Simulation summary

Crystal	Case	Method	Remark	Initial-state chemical shift of the O 1s binding energy from its mean in the defect-free film [eV]	O 1s BE shift (initial state only, same atom, defective minus pristine) [eV]
InGaZnO4 (amorphous, quench rate = 270 K/ps)	O atom (bonded to 3 Ga; 3.72 Å from the defect) at interstitial H (charge -1; as a hydroxyl; nearest metals Ga at 2.3 Å, Ga at 2.6 Å, In at 2.9 Å, Ga at 2.9 Å and Zn at 3.0 Å)	r²SCAN	not checked against measurements; a learned potential made the glass; metals trap two of the electrons, and in HSE06 such forms are almost never as stable as charge +1; includes a lasting rearrangement of the glass; without the cell's charged background, about 0.2 eV higher per unit of positive charge; with the core hole its sign may differ	-0.23	-0.02